Computed values

- hexagonal Sn2Ta (P6222), (0001) slab, slab thickness = 4.9 Å: HSE06 density of states within about 0.2 eV of the Fermi level 0.590 states/eV per atom
- monoclinic Si4TaW (C2/m), bismuth-on-silicon substitution (next to 5 Si, 4 Ta and 1 W), 1 out of 24: TM (remark: doubtful: it includes the strain energy of another functional's geometry) substitution energy 3.45 eV
- orthorhombic AuLaSSrTe2 (Cmcm), neutral gold monovacancy, supercell size: 36 atoms, reference: pure elements: HSE06 (remark: doubtful: it includes the strain energy of another functional's geometry) defect formation energy 0.83 eV
- Ti5NiGa4 (P4/mmm): LDA (remark: doubtful: it includes the strain energy of another functional's geometry) energy of formation -0.51 eV/atom
- tetragonal AsTe3Y4 (I4/mmm), (100) slab, slab thickness = 12.0 Å: HSE06 computed band gap 0.00 eV
- tetragonal Al3Ru2 (I4/mmm), lithium-on-ruthenium substitution, dopant: Li, 10%: r²SCAN+rVV10 density of states within about 0.4 eV of the Fermi level 0.287 states/eV per atom
- Zn2InAl3O8 (R-3m), neutral Al-on-Zn antisite, 28-atom cell: HSE06 computed widest gap near the Fermi level 4.123 eV, computed gap between filled and empty levels 0.000 eV
- tetragonal GaIrZr4 (I422): r²SCAN+SOC energy of formation -0.60 eV/atom
- hexagonal NbV2 (P63/mmc), titanium-on-vanadium substitution (6-fold site), 1 out of 24: r2SCAN density of states within about 0.4 eV of the Fermi level 1.058 states/eV per atom
- hexagonal GeNi2Y (P63/mmc), (10-10) slab, slab thickness = 10.5 Å: HSEsol computed band gap 0.00 eV
- tetragonal AuCa2Pt (P4/mmm), (110) slab, slab thickness = 5.0 Å: r2SCAN work function 2.68 eV
- SnGe2Si4 (P1), Sb substituting for Ge (site 3 of 4), 1 in 8: rMS-RPBEl density of states within about 0.4 eV of the Fermi level 0.204 states/eV per atom
- trigonal Ba3Nb2O9Sr (P-3m1), chlorine-on-oxygen substitution (6-fold site), 1 out of 18: mBEEF (remark: doubtful: it includes the strain energy of another functional's geometry) substitution energy 3.40 eV
- β-HfMo2O8 (C2/c), vanadium-on-molybdenum substitution, 1 out of 8: AM05 net spin moment of the cell 1 μB, largest spin moment on one atom 0.665 μB
- Gd2S3 (Pnma), (001) surface, 7.5 Å film: PBEsol+SOC surface energy 0.88 J/m2
- tetragonal Ge2Ti2V (P4/mbm), (101) slab, slab thickness = 9.3 Å: PBEsol work function 4.09 eV